- GeRuS [Pmn2_1, #31], at a temperature of 600 K: r2SCAN lattice thermal conductivity along the a axis 6.5 W/m-K, κ_lat (b axis) 7.8 W/m-K, phonon thermal conductivity parallel to c 8.8 W/m-K
- BaCaSn [Pnma, #62], at a temperature of 600 K: r2SCAN lattice thermal conductivity along the a axis 0.74 W/m-K, κ_lat (b axis) 0.87 W/m-K, phonon thermal conductivity parallel to c 0.75 W/m-K
- MnO8Pd2Zn2 [C2/m, #12], at a temperature of 300 K: r2SCAN lattice thermal conductivity along the a axis 7.1 W/m-K, κ_lat (b axis) 14 W/m-K, phonon thermal conductivity parallel to c 14 W/m-K
- I6K2O18Ti [R-3, #148], at a temperature of 600 K: r2SCAN phononic part of the thermal conductivity 1.0 W/m-K, isotopically pure κph 1.0 W/m-K, κL at 100 nm grain size 0.99 W/m-K, phonon thermal diffusivity 0.42 mm²/s, CV per unit volume 2.48 MJ/(m³ K), heat-capacity-weighted anharmonic phonon linewidth as a percentage of frequency 6.8
- LiNa3O6TeZn [C2, #5], at a temperature of 300 K: r2SCAN phononic part of the thermal conductivity 3.6 W/m-K, isotopically pure κph 3.6 W/m-K, κL at 100 nm grain size 2.7 W/m-K, phonon thermal diffusivity 1.2 mm²/s, CV per unit volume 3.02 MJ/(m³ K), heat-capacity-weighted anharmonic phonon linewidth as a percentage of frequency 3.2
- AsFeNi2O6 [R3, #146], at a temperature of 300 K: r²SCAN+U lattice thermal conductivity along the a axis 15 W/m-K, κ_lat (b axis) 15 W/m-K, phonon thermal conductivity parallel to c 15 W/m-K
- MgSe3Zr [P2_1/m, #11], at a temperature of 300 K: r²SCAN+rVV10 phononic part of the thermal conductivity 2.5 W/m-K, isotopically pure κph 2.5 W/m-K, κL at 100 nm grain size 1.8 W/m-K, phonon thermal diffusivity 1.5 mm²/s, CV per unit volume 1.63 MJ/(m³ K), heat-capacity-weighted anharmonic phonon linewidth as a percentage of frequency 2.7
- CrCuS4Sn [Imma, #74], at a temperature of 300 K: r2SCAN lattice thermal conductivity along the a axis 8.9 W/m-K, κ_lat (b axis) 8.4 W/m-K, phonon thermal conductivity parallel to c 8.3 W/m-K
- chromium metal [Im-3m, #229], at a temperature of 600 K: r2SCAN phononic part of the thermal conductivity 150 W/m-K, isotopically pure κph 210 W/m-K, κL at 100 nm grain size 72 W/m-K, phonon thermal diffusivity 48 mm²/s, CV per unit volume 3.10 MJ/(m³ K), heat-capacity-weighted anharmonic phonon linewidth as a percentage of frequency 0.14
- double perovskite Ca2MnO6W, at a temperature of 600 K: r²SCAN+U lattice thermal conductivity along the a axis 2.2 W/m-K, κ_lat (b axis) 2.1 W/m-K, phonon thermal conductivity parallel to c 2.2 W/m-K
- S3ScY [Pnma, #62], at a temperature of 300 K: r2SCAN lattice thermal conductivity along the a axis 2.7 W/m-K, κ_lat (b axis) 2.1 W/m-K, phonon thermal conductivity parallel to c 1.9 W/m-K
- La2InSbO7 [Imma], at 300 K: r2SCAN phononic part of the thermal conductivity 4.7 W/m-K, isotopically pure κph 4.7 W/m-K, κL at 100 nm grain size 3.1 W/m-K, phonon thermal diffusivity 2.0 mm²/s, CV per unit volume 2.35 MJ/(m³ K), heat-capacity-weighted anharmonic phonon linewidth as a percentage of frequency 2.5
- FeO4Y [I4_1/amd, #141], at a temperature of 300 K: r²SCAN+U lattice thermal conductivity along the a axis 6.7 W/m-K, κ_lat (b axis) 6.7 W/m-K, phonon thermal conductivity parallel to c 10 W/m-K
- Ca6GaN5 [P6_3/mcm, #193], at a temperature of 300 K: r2SCAN lattice thermal conductivity along the a axis 3.4 W/m-K, κ_lat (b axis) 3.4 W/m-K, phonon thermal conductivity parallel to c 4.2 W/m-K
- As4Si2Sn [P-42m, #111], at a temperature of 300 K: r2SCAN lattice thermal conductivity along the a axis 14 W/m-K, κ_lat (b axis) 14 W/m-K, phonon thermal conductivity parallel to c 8.8 W/m-K
- CaBi4Si3O13 [P63], at 300 K: r2SCAN lattice thermal conductivity along the a axis 1.0 W/m-K, κ_lat (b axis) 1.0 W/m-K, phonon thermal conductivity parallel to c 0.98 W/m-K
- In6O12Re [R-3, #148], at a temperature of 300 K: r2SCAN lattice thermal conductivity along the a axis 1.8 W/m-K, κ_lat (b axis) 1.8 W/m-K, phonon thermal conductivity parallel to c 2.6 W/m-K
- β-cerium disulfide, at a temperature of 300 K: r2SCAN phononic part of the thermal conductivity 2.7 W/m-K, isotopically pure κph 2.8 W/m-K, κL at 100 nm grain size 2.0 W/m-K, phonon thermal diffusivity 1.6 mm²/s, CV per unit volume 1.70 MJ/(m³ K), heat-capacity-weighted anharmonic phonon linewidth as a percentage of frequency 1.8
- Zn2MnSbO6 [P1], at 300 K: r²SCAN+U lattice thermal conductivity along the a axis 6.4 W/m-K, κ_lat (b axis) 5.7 W/m-K, phonon thermal conductivity parallel to c 6.1 W/m-K
- B36CCa2Si9 [Cm, #8], at a temperature of 600 K: r2SCAN (remark: metallic, and in good metals electrons carry most of the heat; the lattice part leaves out scattering by electrons, so may be too high) phononic part of the thermal conductivity 13 W/m-K, isotopically pure κph 13 W/m-K, κL at 100 nm grain size 6.5 W/m-K, phonon thermal diffusivity 3.8 mm²/s, CV per unit volume 3.39 MJ/(m³ K), heat-capacity-weighted anharmonic phonon linewidth as a percentage of frequency 0.84
- HoSI [Pmmn], at 600 K: r²SCAN+rVV10 phononic part of the thermal conductivity 1.1 W/m-K, isotopically pure κph 1.1 W/m-K, κL at 100 nm grain size 0.92 W/m-K, phonon thermal diffusivity 0.87 mm²/s, CV per unit volume 1.22 MJ/(m³ K), heat-capacity-weighted anharmonic phonon linewidth as a percentage of frequency 4.7
- Cl9Cs3Nb2 [P6_3/mmc, #194], at a temperature of 300 K: r²SCAN+rVV10 lattice thermal conductivity along the a axis 0.57 W/m-K, κ_lat (b axis) 0.57 W/m-K, phonon thermal conductivity parallel to c 0.56 W/m-K
- BaBi2Ga2O7 [C2], at 600 K: r2SCAN phononic part of the thermal conductivity 0.87 W/m-K, isotopically pure κph 0.87 W/m-K, κL at 100 nm grain size 0.79 W/m-K, phonon thermal diffusivity 0.40 mm²/s, CV per unit volume 2.17 MJ/(m³ K), heat-capacity-weighted anharmonic phonon linewidth as a percentage of frequency 7.5
- B2Be2FKO6Sr [P6_3/m, #176], at a temperature of 300 K: r2SCAN lattice thermal conductivity along the a axis 2.9 W/m-K, κ_lat (b axis) 2.9 W/m-K, phonon thermal conductivity parallel to c 1.4 W/m-K
- CaIr2P2 [P3_221, #154], at a temperature of 600 K: r2SCAN lattice thermal conductivity along the a axis 2.0 W/m-K, κ_lat (b axis) 2.0 W/m-K, phonon thermal conductivity parallel to c 3.3 W/m-K
- BiCa2NZn [P4/mmm, #123], at a temperature of 300 K: r2SCAN (remark: metallic, and in good metals electrons carry most of the heat; the lattice part leaves out scattering by electrons, so may be too high) phononic part of the thermal conductivity 4.2 W/m-K, isotopically pure κph 4.3 W/m-K, κL at 100 nm grain size 3.2 W/m-K, phonon thermal diffusivity 2.3 mm²/s, CV per unit volume 1.85 MJ/(m³ K), heat-capacity-weighted anharmonic phonon linewidth as a percentage of frequency 2.7
- Se2Sr3Te [P-3m1, #164], at a temperature of 600 K: r²SCAN+rVV10 phononic part of the thermal conductivity 3.6 W/m-K, isotopically pure κph 3.7 W/m-K, κL at 100 nm grain size 2.9 W/m-K, phonon thermal diffusivity 2.9 mm²/s, CV per unit volume 1.27 MJ/(m³ K), heat-capacity-weighted anharmonic phonon linewidth as a percentage of frequency 2.1
- strontium dibromide [Pnma, #62], at a temperature of 300 K: r²SCAN+rVV10 lattice thermal conductivity along the a axis 1.4 W/m-K, κ_lat (b axis) 1.7 W/m-K, phonon thermal conductivity parallel to c 1.6 W/m-K
- half-Heusler hafnium nickel stannide [F-43m, #216], at a temperature of 600 K: r2SCAN phononic part of the thermal conductivity 9.2 W/m-K, isotopically pure κph 9.4 W/m-K, κL at 100 nm grain size 5.9 W/m-K, phonon thermal diffusivity 4.2 mm²/s, CV per unit volume 2.18 MJ/(m³ K), heat-capacity-weighted anharmonic phonon linewidth as a percentage of frequency 1.2
- Be2CuGaSe4 [I-42m, #121], at a temperature of 600 K: r2SCAN lattice thermal conductivity along the a axis 7.8 W/m-K, κ_lat (b axis) 7.8 W/m-K, phonon thermal conductivity parallel to c 6.6 W/m-K
- As4GeZn2 [Pnma, #62], at a temperature of 600 K: r2SCAN lattice thermal conductivity along the a axis 2.0 W/m-K, κ_lat (b axis) 2.7 W/m-K, phonon thermal conductivity parallel to c 2.4 W/m-K
- La2OS2 [Cmc2_1, #36], at a temperature of 300 K: r2SCAN lattice thermal conductivity along the a axis 3.3 W/m-K, κ_lat (b axis) 1.4 W/m-K, phonon thermal conductivity parallel to c 2.0 W/m-K